Calculated properties

Calculations on tetragonal MgZr$_2$ScN in P4/mmm with DFT (r2SCAN) (remark: without LO-TO splitting) yield a top zone-centre optical mode of 515 cm⁻¹. Calculations on orthorhombic NbTiSi$_4$ in F222 with PET-OMat-S (machine-learned potential) (remark: without LO-TO splitting) yield a top zone-centre optical mode of 415 cm⁻¹. Calculations on tetragonal GaScLi$_2$S$_4$ in I$\bar{4}$ with AM05 (remark: without LO-TO splitting) yield a top zone-centre optical mode of 362 cm⁻¹. With rVV10, we obtain for rhombohedral Sc$_2$SnTe$_4$ in R$\bar{3}$m (remark: without LO-TO splitting) a top zone-centre optical mode of 225 cm⁻¹. With PET-OMAD-S (machine-learned potential), we obtain for trigonal InSc$_4$YN$_6$ in P$\bar{3}$m1 (remark: without LO-TO splitting) a top zone-centre optical mode of 635 cm⁻¹. With DFT (PBEsol), we obtain for hcp Cd (remark: without LO-TO splitting) a top zone-centre optical mode of 88 cm⁻¹. Calculations on orthorhombic Ga$_5$P$_4$Sb in Imm2 (ε$_{biax}$ = +1% in the (100) plane, all other strains zero) with hybrid DFT (HSE06) (remark: without LO-TO splitting) yield a top zone-centre optical mode of 373 cm⁻¹. With DFT (PBEsol), we obtain for Ga4N2PAs in Pm (remark: without LO-TO splitting) a top zone-centre optical mode of 570 cm⁻¹. With DFT (r2SCAN), we obtain for cubic Au$_4$KCs$_3$ in Pm$\bar{3}$m (remark: without LO-TO splitting) a top zone-centre optical mode of 69 cm⁻¹. With hybrid DFT (HSE06), we obtain for C11b AlCr$_2$ (uniaxially strained by +2% along [100]) (remark: without LO-TO splitting) a top zone-centre optical mode of 433 cm⁻¹. With CHGNet 0.3.0 (machine-learned potential), we obtain for tetragonal Zn$_2$Pt$_2$Ba in I4/mmm (remark: without LO-TO splitting) a top zone-centre optical mode of 130 cm⁻¹. Calculations on YScIn2N4 in P4mm with DFT (PBEsol) (remark: without LO-TO splitting) yield a top zone-centre optical mode of 607 cm⁻¹. With hybrid DFT (HSE06), we obtain for orthorhombic SnSr$_2$O$_4$ in Cmce ((100) biaxial strain, ε = -2%) (remark: without LO-TO splitting) a top zone-centre optical mode of 785 cm⁻¹. Calculations on rhombohedral GaLiNiSr in R3m with hybrid DFT (HSE06) (remark: without LO-TO splitting) yield a top zone-centre optical mode of 404 cm⁻¹. Calculations on tetragonal AlOsMn in P4/nmm (uniaxially strained by -2% along [100]) with DFT (r2SCAN) (remark: without LO-TO splitting) yield a top zone-centre optical mode of 392 cm⁻¹. With vdW-DF2, we obtain for tetragonal AgCoBa$_2$C in P4/mmm (P = 6 GPa) (remark: without LO-TO splitting) a top zone-centre optical mode of 657 cm⁻¹.